Simulation summary

## Cd(OH)F (P212121)
r2SCAN results
calculated density: 5.37 g cm⁻³
E_hull (compound itself excluded from the hull): -37 meV atom⁻¹
energy of cohesion: 3.48 eV/atom

## V3Fe3Si2 (R-3m)
r2SCAN results
calculated density: 6.48 g cm⁻³
E_hull (compound itself excluded from the hull): 138 meV atom⁻¹
energy of cohesion: 4.94 eV/atom
DOS at the Fermi level: 0.61 per eV per atom

## EuMg3(BF4)8 (P1)
r²SCAN+rVV10 results
calculated density: 3.02 g cm⁻³
E_hull (compound itself excluded from the hull): 25 meV atom⁻¹
energy of cohesion: 5.30 eV/atom

## W6GaSi (Pmma)
r2SCAN results
calculated density: 16.35 g cm⁻³
E_hull (compound itself excluded from the hull): 42 meV atom⁻¹
energy of cohesion: 6.95 eV/atom
DOS at the Fermi level: 0.24 per eV per atom

## YNiSi (I41md)
r2SCAN results
calculated density: 5.39 g cm⁻³
E_hull (compound itself excluded from the hull): -23 meV atom⁻¹
energy of cohesion: 5.32 eV/atom
DOS at the Fermi level: 0.62 per eV per atom

## Cu11Au7Si2 (C2/m)
r2SCAN results
calculated density: 12.91 g cm⁻³
E_hull (compound itself excluded from the hull): 36 meV atom⁻¹
energy of cohesion: 3.83 eV/atom
DOS at the Fermi level: 0.29 per eV per atom

## CrFeCo4Si2 (P4/mmm)
r2SCAN results
calculated density: 7.59 g cm⁻³
E_hull (compound itself excluded from the hull): -7 meV atom⁻¹
energy of cohesion: 4.92 eV/atom
DOS at the Fermi level: 0.33 per eV per atom

## Mn12Tl3Al14 (P4/mmm)
r2SCAN results
calculated density: 5.89 g cm⁻³
E_hull (compound itself excluded from the hull): 49 meV atom⁻¹
energy of cohesion: 3.52 eV/atom
DOS at the Fermi level: 0.39 per eV per atom